At the DFT (PBEsol) level, hexagonal SrPt2Ga3 [P6/mmm] shows a density of electronic states g(E) within roughly 0.2 eV on either side of the Fermi level of 0.591 states/eV per atom, a G_VRH of 38.45 GPa, a VRH-averaged elastic modulus E of 103.1 GPa, an elastic stiffness constant C11 of 137.4 GPa, an elastic stiffness constant C12 of 66.06 GPa and an elastic stiffness constant C13 of 97.83 GPa.
At the r²SCAN+SOC level, orthorhombic In4NAs3 [Amm2] shows an average volume per atom of 24.8 Å³/atom.
At the PBE0 level, Ag2YGaSe4 [I-4] shows an average volume per atom of 27.9 Å³/atom.
According to r2SCAN meta-GGA, rhombohedral ZnCd4S2Se3 [R3m] has a computed E_gap of 1.05 eV.
At the HISS+SOC level, hexagonal BaAlInO4 [P63] shows a computed E_gap of 4.89 eV.
At the r²SCAN0 level, trigonal SrCu2F6 [P-31m] shows a magnetization M of 0.22 μB/atom.
At the r²SCAN+rVV10 level, ScInO2ClBr [Pmm2] (remark: doubtful: it includes the strain energy of another functional's geometry) shows a ΔE_mix vs. Pmm2 Sc2O2ClBr and Pmm2 In2O2ClBr of 34.74 meV per atom.
At the r2SCAN meta-GGA level, tetragonal Ba2GaO4 [I4/mmm] shows a ρ_calc of 6.340 g cm⁻³, a mean nearest-neighbor separation of 2.210 Å, a lattice parameter a of 4.026 Å and a mean bond length between the Ga site and its 6 nearest neighbours of 2.008 Å.
At the GW (G0W0 from r²SCAN) level, CdGaAlSe3Te [P1] (on the lattice of CdInAlSe3Te) shows a computed minimum vertical band gap of 2.719 eV.
According to WC, β-gallium nitride ((110) biaxial strain, ε = +1%) has a computed minimum vertical band gap of 1.502 eV. In experiments on unstrained GaN (zincblende, F-43m), the band gap is 3.24 eV (300 K, direct).
According to HISS, tetragonal ZrTaFe2 [P4/mmm] (remark: doubtful) has a spin polarisation of the electronic states near the Fermi level of -21.90 %.
At the SevenNet-0 (machine-learned potential) level, rhombohedral YCd2PO6 [R-3] shows a formation energy per atom of -1.95 eV per atom.
At the MS2 level, tetragonal MgSO4 (magnesium sulfate) [I-4] shows a computed minimum vertical band gap of 6.141 eV.
According to TASK, tetragonal BaSrLa4Ca2O10 [I422] has a hole effective mass (harmonic mean over directions) of 4.395 m_e.
At the r2SCAN meta-GGA level, HgSc2SeTe3 [P1] shows an electron effective mass of 0.42 m_e.
At the mBEEF level, tetragonal RuPt2CuAl2 [P-4m2] shows a density of electronic states g(E) within roughly 0.2 eV on either side of the Fermi level of 0.659 states/eV per atom.